{"compound": "MgCd2HgSe4", "space_group": "Cm", "method": "SevenNet-l3i5+D3(BJ) (machine-learned potential)", "bulk modulus [GPa]": 48}
{"compound": "CdHgS2", "space_group": "P-4m2, no. 115", "system": "(001) biaxial strain, ε = -2.25%", "method": "DFT (PBEsol)", "lattice constant a [Å]": 4.058, "lattice constant c [Å]": 6.035, "density [g/cm³]": 6.302, "mean distance to the nearest neighbour [Å]": 2.523, "shortest distance from Cd to its first shell of neighbours [Å]": 2.518, "longest distance from Cd to its first shell of neighbours [Å]": 2.518}
{"compound": "monoclinic zinc tungsten oxide", "system": "(001) biaxial strain, ε = -0.5%", "method": "HSE06@PBE", "computed band gap [eV]": 4.7}
{"compound": "Hf3NbO8", "space_group": "I-42m, no. 121", "method": "SevenNet-l3i5 (machine-learned potential)", "lowest optical phonon at the zone centre (negative if imaginary) [cm⁻¹]": -50.96}
{"compound": "Ga2PAs", "space_group": "P3m1", "system": "on the lattice of Al2PAs", "method": "PET-OMat-S (machine-learned potential)", "shear modulus (Hill average) [GPa]": 41.84, "Young's modulus (Hill average) [GPa]": 104.2, "elastic constant C11 [GPa]": 127.2, "elastic constant C12 [GPa]": 45.57, "elastic constant C13 [GPa]": 28.16, "elastic constant C33 [GPa]": 154.3}
{"compound": "InGa5Te6", "system": "2D sheet, -1.2% in-plane biaxial strain", "method": "r2SCAN+D3(BJ)", "hole mass (harmonic mean over directions) [m_e]": 0.379}
{"compound": "LaCuSTe", "space_group": "P21/c, no. 14", "system": "(010) biaxial strain, ε = +0.75%", "method": "r2SCAN meta-GGA", "mean electron effective mass [m_e]": 0.39}
{"compound": "germanium(IV) oxide", "space_group": "C2221, no. 20", "observed": "GeO2 (rutile, P42/mnm): band gap 4.68 eV", "method": "DFT (PBE)", "computed band gap [eV]": 3.6}
{"compound": "Ge3Si3P8", "space_group": "C2, no. 5", "method": "DFT-LDA", "density of states within about 0.4 eV of the Fermi level [states/eV per atom]": 0.274}
{"compound": "PtNi3Ge4", "space_group": "Pmc21, no. 26", "system": "+1.5% uniaxial deformation along [100]", "method": "DFT-LDA", "density of states within about 0.4 eV of the Fermi level [states/eV per atom]": 0.296, "uniaxial stress, positive in tension [GPa]": 1.625}
{"compound": "RuRhAl2", "space_group": "P4/mmm, no. 123", "method": "DFT-LDA", "density of states within about 0.2 eV of the Fermi level [states/eV per atom]": 0.398, "mean Fermi velocity [10⁵ m/s]": 5.713}
{"compound": "Cu2CoNiO4", "space_group": "C2/c, no. 15", "method": "PBE+U", "volume [Å³/atom]": 10}
{"compound": "Al4GeO8", "space_group": "C2/m, no. 12", "method": "MACE-MPA-0 (machine-learned potential)", "lowest optical phonon at the zone centre (negative if imaginary) [cm⁻¹]": 156.9}
{"compound": "HfAgGa2", "space_group": "P4/mmm", "system": "+3% biaxial strain in the (001) plane, other dimensions held", "method": "DFT (PBE)", "computed band gap [eV]": 0.0}
{"compound": "ZrZn3", "space_group": "I4/mmm, no. 139", "method": "DFT (PBEsol)", "volume [Å³/atom]": 16}
{"compound": "BaMgBi2Sb2", "space_group": "Cm", "method": "PET-OMAD-S (machine-learned potential)", "remark": "without LO-TO splitting", "highest zone-center phonon frequency [cm-1]": 258}
{"compound": "Y2ScAlN4", "space_group": "P2/m, no. 10", "system": "external pressure of 6 GPa", "method": "HSE03", "computed band gap [eV]": 1.0}
{"compound": "Sn2ZrTiO6", "space_group": "Pmm2", "system": "+1% uniaxial strain along [001]", "method": "HSE03", "remark": "doubtful: the step to a band edge, which was taken from another method's bands, may not hold here", "computed band gap [eV]": 2.6}
{"compound": "NbSi3C4", "space_group": "P3m1, no. 156", "method": "GFN1-xTB (tight binding)", "volume [Å³/atom]": 12}
{"compound": "GaBN2", "space_group": "P-62m, no. 189", "system": "external pressure of 1 GPa", "method": "rev-vdW-DF2", "volume [Å³/atom]": 11}
{"compound": "YGaSn", "space_group": "P-62m, no. 189", "method": "AM05", "density of states within about 0.2 eV of the Fermi level [states/eV per atom]": 0.391}
{"compound": "SiS2-type beryllium dibromide", "system": "uniaxial [001] strain of +3%, laterally clamped", "method": "PBE+D3(BJ)", "energy relative to the unstrained cell [meV/atom]": 3.371, "uniaxial stress, positive in tension [GPa]": 1.485}
{"compound": "Sc3InAlN5", "space_group": "R3m, no. 160", "system": "(0001) biaxial strain, ε = +1%", "method": "r2SCAN meta-GGA", "volume [Å³/atom]": 11}
{"compound": "zinc silicon nitride", "space_group": "P-6m2, no. 187", "system": "external pressure of 12 GPa", "method": "PBE+D3(BJ)", "density of states within about 0.2 eV of the Fermi level [states/eV per atom]": 0.252, "mean Fermi velocity [10⁵ m/s]": 5.416}